ordered Ba0.5Sr0.5TiO3 (Fm-3m, #225) | GGA-PBEsol | lattice parameter a 7.876 Å | ρ 5.665 g cm⁻³ | average distance from each atom to its closest neighbor 2.132 Å | minimum first-shell distance around Sr 2.785 Å | distance from strontium to the furthest atom in its first coordination sphere 2.785 Å
Zr2TiO6 (Immm, #71), at p = 4 GPa | GGA-PBEsol | lattice parameter a 3.522 Å | length of lattice vector b 4.953 Å | c-axis lattice parameter 10.44 Å | ρ 5.952 g cm⁻³ | average distance from each atom to its closest neighbor 2.104 Å | average distance from the Ti site to its 8 nearest neighbors 2.099 Å
NaLiO (P4/nmm, #129), under biaxial strain of -0.8% in the (001) plane | GGA-PBEsol | lattice parameter a 3.337 Å | c-axis lattice parameter 5.372 Å | ρ 2.550 g cm⁻³ | average distance from each atom to its closest neighbor 2.116 Å | minimum first-shell distance around Na 2.376 Å | distance from sodium to the furthest atom in its first coordination sphere 2.996 Å
SnFeHf (Pnma, #62) | GGA-PBE | lattice parameter a 6.691 Å | length of lattice vector b 4.410 Å | c-axis lattice parameter 7.348 Å
Fe3CoNi8 (P2/m), +1.5% biaxial strain in the (010) plane | LDA | lattice parameter a 4.953 Å | length of lattice vector b 3.373 Å | c-axis lattice parameter 7.808 Å | ρ 9.310 g cm⁻³ | average distance from each atom to its closest neighbor 2.421 Å | minimum first-shell distance around Ni 2.421 Å
SnIn3Ag3Sb (Pmm2, #25), uniaxially strained by +1.2% along [010] | GGA-PBEsol | lattice parameter a 4.376 Å | length of lattice vector b 6.040 Å | c-axis lattice parameter 6.985 Å | ρ 8.170 g cm⁻³ | average distance from each atom to its closest neighbor 2.896 Å | minimum first-shell distance around Ag 2.823 Å
LaMn12Fe (Fm-3c) | GGA-PBE | lattice parameter a 11.19 Å
Ca4AsI5 (I4/mmm, #139) | PBE+D3(BJ) | lattice parameter a 6.132 Å | c-axis lattice parameter 20.77 Å | ρ 3.699 g cm⁻³ | average distance from each atom to its closest neighbor 2.997 Å